{"compound": "LaRh3 on AlGaAs2(001)", "method": "r2SCAN with HSE06 band edges", "remark": "this method failed its lab check", "electron barrier [eV]": 0.66, "hole barrier [eV]": 1.08}
{"compound": "VAgAl", "space_group": "P4/nmm", "method": "r2SCAN meta-GGA", "energy above hull [meV/atom]": 66}
{"compound": "orthorhombic Mg2Au2Zn", "space_group": "Immm, orthorhombic", "method": "r2SCAN meta-GGA", "quadrupole coupling size (Au) [MHz]": 313, "highest NQR line (Au) [MHz]": 171}
{"compound": "rhombohedral Cs2U3OsO12", "space_group": "R-3m, rhombohedral", "system": "Os-189 Mossbauer data", "method": "r2SCAN meta-GGA", "quadrupole coupling (Os) [mm/s]": 0.87, "field gradient Vzz (Os) [×10²¹ V/m²]": 1.22, "field gradient's asymmetry (Os)": 0.62}